According to PBEsol, CaMgAu2Si2 (No. 164) has a formation energy of -0.53 eV per atom.

At the BLYP level, BaYLiTe3 (No. 63) shows a formation energy of -1.65 eV per atom.

At the SevenNet-l3i5 (machine-learned potential) level, BaCa3O12 (C2) shows a formation energy of -1.36 eV per atom.

At the PBEsol+D3(BJ) level, CaAuAs (No. 187) shows a formation energy of -0.85 eV per atom.

According to HSE06, In4Al3Sb7 (R3m) (R3m order with 29% unlike pairs) has a formation energy of -0.23 eV per atom.

According to LAK, Si2CGe (No. 12) (remark: doubtful: it includes the strain energy of another functional's geometry) has a formation energy of 1.19 eV per atom.

At the r2SCAN level, BaSrAl4O8 (No. 162) shows a formation energy of -3.39 eV per atom.

At the PBEsol level, Ga2SeS (P2/m) shows a formation energy of -0.53 eV per atom.

According to SevenNet-l3i5 (machine-learned potential), SrLa2TiO6 (No. 148) has a formation energy of -3.20 eV per atom.

At the HSE06+D3(BJ) level, Ge3SSe3Te2 (P3m1) (remark: doubtful: it includes the strain energy of another functional's geometry) shows a formation energy of -0.09 eV per atom.

At the SevenNet-0 (machine-learned potential) level, VMnFeGa (No. 215) shows a formation energy of -0.30 eV per atom.

According to r2SCAN, Rh6Pt (C2/m) has a formation energy of -0.01 eV per atom.

According to PET-OMat-S (machine-learned potential), MgSn3N (No. 221) has a formation energy of 0.44 eV per atom.

According to PBEsol, LiLuNiGe (No. 216) has a formation energy of -0.58 eV per atom.

At the PBEsol level, TiNbCo5Ni (No. 25) shows a formation energy of -0.28 eV per atom.

At the r2SCAN level, PdCu2Sn4 (No. 166) shows a formation energy of -0.10 eV per atom.

At the HSE06 level, Ca2AlGaN2 (No. 119) (remark: doubtful: it includes the strain energy of another functional's geometry) shows a formation energy of -0.78 eV per atom.

According to mBEEF, SnPb8Si3 (P3m1) (remark: doubtful: it includes the strain energy of another functional's geometry) has a formation energy of 0.42 eV per atom.

According to r2SCAN, SrTiF6 (R-3m) (remark: doubtful: it includes the strain energy of another functional's geometry) has a formation energy of -3.94 eV per atom.

At the MACE-MPA-0 (machine-learned potential) level, LaCuSO (No. 160) shows a formation energy of -1.87 eV per atom.

According to r2SCAN, Rb2LaSbTe3S (Pm) has a formation energy of -1.26 eV per atom.

At the MS-PBEl level, Y3Fe2Co6Ni (No. 166) (remark: doubtful: it includes the strain energy of another functional's geometry) shows a formation energy of -0.18 eV per atom.

At the r2SCAN level, CrCu4 (No. 87) shows a formation energy of 0.12 eV per atom.

According to r2SCAN, Ag5HF4 (No. 166) has a formation energy of -0.90 eV per atom.